Computed values

| formula | system | theory | remark | result |
|---|---|---|---|---|
| InGaZnO4 in a low-density amorphous state at 4.75 g/cm³ | O atom (bonded to 2 In and 1 Ga at 1.84 to 2.20 Å), defect-free, quenched sample 7 | HSE06 on r²SCAN geometries | such values missed their lab check; a learned potential made the glass | electric quadrupole coupling constant C_Q of the O-17 nucleus 5.06 MHz |
| amorphous multicomponent oxide with In, Ga and Zn cations in a mole ratio of 1:3:6 | O atom (bonded to 1 In, 1 Ga and 1 Zn at 1.87 to 2.12 Å), defect-free, quenched sample 1 | LAK on r²SCAN geometries | such values missed their lab check; a learned potential made the glass | electric quadrupole coupling constant C_Q of the O-17 nucleus 4.29 MHz |
| a-Ga2O3 | O atom (bonded to 3 Ga; 3.08 Å from the defect) at an O vacancy holding one H (charge +1; as H on metal; the missing O was bonded to 4 Ga; nearest metals Ga at 1.8 Å, Ga at 2.1 Å, Ga at 2.2 Å, Ga at 2.3 Å and Ga at 3.4 Å) | LAK on r²SCAN geometries | such values missed their lab check; a learned potential made the glass | electric quadrupole coupling constant C_Q of the O-17 nucleus 5.40 MHz |
| amorphous In-Ga-Zn oxide (In:Ga:Zn = 2:1:2) | O atom (bonded to 2 In, 1 Ga and 1 Zn; 3.56 Å from the defect) at interstitial H (charge -1; as a hydroxyl; nearest metals Zn at 2.5 Å, In at 2.7 Å, Ga at 2.7 Å, Ga at 2.9 Å and Ga at 3.0 Å) | LAK on r²SCAN geometries | such values missed their lab check; a learned potential made the glass; it may ionize in a larger cell; metals trap two of the electrons, and in HSE06 such forms are almost never as stable as charge +1; includes a lasting rearrangement of the glass | electric quadrupole coupling constant C_Q of the O-17 nucleus 2.40 MHz |
| amorphous multicomponent oxide with In, Ga and Zn cations in a mole ratio of 1:3:2 | O atom (bonded to 1 In and 2 Ga; 3.28 Å from the defect) at interstitial H (charge -1; as H on metal; nearest metals Ga at 1.6 Å, Ga at 2.4 Å, Zn at 2.4 Å, Ga at 2.8 Å and Zn at 2.9 Å) | HSE06 on r²SCAN geometries | such values missed their lab check; a learned potential made the glass; usually not the lowest form at this charge; includes a lasting rearrangement of the glass | electric quadrupole coupling constant C_Q of the O-17 nucleus -5.15 MHz |
| amorphous ternary oxide containing indium and zinc in a mole ratio of 1 to 1 | O atom (bonded to 2 In and 2 Zn; 3.37 Å from the defect) at interstitial H (charge -1; as a hydroxyl; nearest metals Zn at 2.4 Å, Zn at 2.4 Å, Zn at 2.5 Å, In at 2.7 Å and In at 3.0 Å) | LAK on r²SCAN geometries | such values missed their lab check; a learned potential made the glass; it may ionize in a larger cell; metals trap two of the electrons, and in HSE06 such forms are almost never as stable as charge +1 | electric quadrupole coupling constant C_Q of the O-17 nucleus 2.27 MHz |
| amorphous multicomponent oxide with In, Ga and Zn cations in a mole ratio of 1:2:1 | O atom (bonded to 1 In, 1 Ga and 2 Zn; 2.28 Å from the defect) at an O vacancy holding two H (charge +2; as one H on metal and a hydroxyl; the missing O was bonded to 1 Ga and 3 Zn; nearest metals Zn at 1.8 Å, Zn at 1.9 Å, Zn at 2.1 Å, Ga at 2.4 Å and In at 3.4 Å) | LAK on r²SCAN geometries | such values missed their lab check; a learned potential made the glass | electric quadrupole coupling constant C_Q of the O-17 nucleus -2.35 MHz |
| amorphous In-Ga-Zn oxide (In:Ga:Zn = 2:2:1) | O atom (bonded to 4 In at 2.07 to 2.32 Å), defect-free, quenched sample 4 | r²SCAN with semicore states | such values missed their lab check; a learned potential made the glass | electric quadrupole coupling constant C_Q of the O-17 nucleus 3.14 MHz |
| amorphous multicomponent oxide with In, Ga and Zn cations in a mole ratio of 3:1:1 | O atom (bonded to 2 In and 1 Ga; 3.63 Å from the defect) at an O vacancy (charge +2; the missing O was bonded to 2 In and 1 Ga; nearest metals Ga at 1.9 Å, In at 2.2 Å, In at 2.2 Å, In at 3.4 Å and In at 3.8 Å) | LAK on r²SCAN geometries | such values missed their lab check; a learned potential made the glass; includes a lasting rearrangement of the glass | electric quadrupole coupling constant C_Q of the O-17 nucleus 4.56 MHz |
| amorphous In-Ga-Zn oxide (In:Ga:Zn = 4:2:3) | O atom (bonded to 1 In and 3 Zn at 1.91 to 2.13 Å), defect-free, quenched sample 1 | DFT-r2SCAN | such values missed their lab check; a learned potential made the glass | electric quadrupole coupling constant C_Q of the O-17 nucleus -2.37 MHz; quadrupole asymmetry parameter η 0.22 |
| amorphous ternary oxide containing indium and zinc in a mole ratio of 1 to 2 | O atom (bonded to 1 In and 3 Zn; 3.53 Å from the defect) at interstitial H (charge +1; as a hydroxyl; nearest metals Zn at 2.5 Å, Zn at 2.5 Å, In at 2.7 Å, In at 2.9 Å and Zn at 3.1 Å) | HSE06 on r²SCAN geometries | such values missed their lab check; a learned potential made the glass; includes a lasting rearrangement of the glass | electric quadrupole coupling constant C_Q of the O-17 nucleus -3.54 MHz |
| amorphous multicomponent oxide with In, Ga and Zn cations in a mole ratio of 10:1:1 | O atom (bonded to 3 In; 2.43 Å from the defect) at interstitial H (charge +1; as a hydroxyl; nearest metals In at 2.6 Å, In at 2.7 Å, In at 2.7 Å, Ga at 2.9 Å and In at 3.0 Å) | LAK on r²SCAN geometries | such values missed their lab check; a learned potential made the glass | electric quadrupole coupling constant C_Q of the O-17 nucleus 5.11 MHz |
| amorphous ternary oxide containing indium and gallium in a mole ratio of 1 to 1 | O atom (bonded to 3 In and 1 Ga; 3.75 Å from the defect) at an O vacancy holding one H (charge +1; as H on metal; the missing O was bonded to 3 In; nearest metals In at 2.0 Å, In at 2.2 Å, In at 2.5 Å, Ga at 3.4 Å and In at 3.4 Å) | LAK on r²SCAN geometries | such values missed their lab check; a learned potential made the glass | electric quadrupole coupling constant C_Q of the O-17 nucleus 1.09 MHz |
| amorphous multicomponent oxide with In, Ga and Zn cations in a mole ratio of 4:1:1 | O atom (bonded to 1 Ga and 3 Zn; 2.57 Å from the defect) at interstitial H (charge -1; as H on metal; nearest metals Zn at 1.7 Å, Ga at 1.7 Å, Zn at 2.3 Å, Zn at 2.7 Å and Ga at 3.1 Å) | HSE06 on r²SCAN geometries | such values missed their lab check; a learned potential made the glass; usually not the lowest form at this charge | electric quadrupole coupling constant C_Q of the O-17 nucleus -1.66 MHz |
| amorphous In-Ga-Zn oxide (In:Ga:Zn = 2:1:1) | O atom (neighbours Zn at 1.90 Å (which has 4 O), Zn at 1.96 Å (4 O), In at 2.15 Å (5 O), In at 2.51 Å (6 O); 2.7 Å from the defect) at an O vacancy holding one H (charge +1; as H on metal; the missing O was bonded to 3 In and 1 Zn; nearest metals In at 1.9 Å, In at 2.5 Å, Zn at 2.6 Å, In at 2.7 Å and In at 3.3 Å) | HSE06 on r²SCAN geometries | such values missed their lab check; a learned potential made the glass; includes a lasting rearrangement of the glass | electric quadrupole coupling constant C_Q of the O-17 nucleus -1.30 MHz; quadrupole asymmetry parameter η 0.10 |
| amorphous ternary oxide containing indium and gallium in a mole ratio of 3 to 1 | O atom (bonded to 4 In at 2.11 to 2.60 Å), defect-free, quenched sample 2 | LAK on r²SCAN geometries | such values missed their lab check; a learned potential made the glass | electric quadrupole coupling constant C_Q of the O-17 nucleus 2.35 MHz |
| amorphous In-Zn oxide (In:Zn = 5:1) | O atom (bonded to 4 In; to 3 In without the defect; 2.56 Å from the defect) at an O vacancy holding two H (charge 0; as two H on metals; the missing O was bonded to 3 In; nearest metals In at 2.0 Å, In at 2.1 Å, In at 2.3 Å, In at 2.8 Å and In at 3.3 Å) | DFT-r2SCAN | such values missed their lab check; a learned potential made the glass | electric quadrupole coupling constant C_Q of the O-17 nucleus 2.85 MHz; quadrupole asymmetry parameter η 0.35 |
| a-In2O3 | O atom (bonded to 3 In at 2.02 to 2.20 Å), defect-free, quenched sample 4 | HSE06 on r²SCAN geometries | such values missed their lab check; a learned potential made the glass | electric quadrupole coupling constant C_Q of the O-17 nucleus 5.89 MHz |
| amorphous multicomponent oxide with In, Ga and Zn cations in a mole ratio of 1:1:2 | O atom (bonded to 1 In, 1 Ga and 1 Zn at 1.81 to 2.06 Å), defect-free, quenched sample 1 | DFT-r2SCAN | such values missed their lab check; a learned potential made the glass; the sign means little, as η is near 1 | electric quadrupole coupling constant C_Q of the O-17 nucleus -4.77 MHz; quadrupole asymmetry parameter η 0.99 |
| amorphous In-Ga-Zn oxide (In:Ga:Zn = 1:1:4) | O atom (bonded to 1 In and 3 Zn; 3.81 Å from the defect) at an O vacancy holding one H (charge +1; as H on metal; the missing O was bonded to 1 In, 1 Ga and 1 Zn; nearest metals In at 1.8 Å, Zn at 2.5 Å, Ga at 2.6 Å, In at 3.2 Å and Zn at 3.4 Å) | DFT-r2SCAN | such values missed their lab check; a learned potential made the glass; the sign means little, as η is near 1 | electric quadrupole coupling constant C_Q of the O-17 nucleus -2.49 MHz; quadrupole asymmetry parameter η 0.92 |
| amorphous ternary oxide containing indium and zinc in a mole ratio of 1 to 3 | O atom (bonded to 1 In and 3 Zn; 3.00 Å from the defect) at an O vacancy holding one H (charge +1; as H on metal; the missing O was bonded to 1 In and 3 Zn; nearest metals Zn at 2.0 Å, Zn at 2.0 Å, In at 2.4 Å, Zn at 2.4 Å and Zn at 3.2 Å) | HSE06 on r²SCAN geometries | such values missed their lab check; a learned potential made the glass | electric quadrupole coupling constant C_Q of the O-17 nucleus -1.32 MHz |
| amorphous In-Ga oxide (In:Ga = 2:1) | O atom (bonded to 1 In and 2 Ga; 3.65 Å from the defect) at interstitial H (charge +1; as a hydroxyl; nearest metals In at 2.5 Å, In at 2.6 Å, Ga at 2.6 Å, In at 2.6 Å and In at 2.7 Å) | LAK on r²SCAN geometries | such values missed their lab check; a learned potential made the glass | electric quadrupole coupling constant C_Q of the O-17 nucleus 4.66 MHz |
| amorphous multicomponent oxide with In, Ga and Zn cations in a mole ratio of 5:1:3 | O atom (bonded to 2 In and 1 Zn at 1.94 to 2.10 Å), defect-free, quenched sample 4 | DFT-r2SCAN | such values missed their lab check; a learned potential made the glass | electric quadrupole coupling constant C_Q of the O-17 nucleus 4.03 MHz; quadrupole asymmetry parameter η 0.42 |
| amorphous multicomponent oxide with In, Ga and Zn cations in a mole ratio of 2:1:3 | O atom (bonded to 2 In and 1 Ga at 1.84 to 2.28 Å), defect-free, quenched sample 2 | r²SCAN with semicore states | such values missed their lab check; a learned potential made the glass; the sign means little, as η is near 1 | electric quadrupole coupling constant C_Q of the O-17 nucleus -3.96 MHz |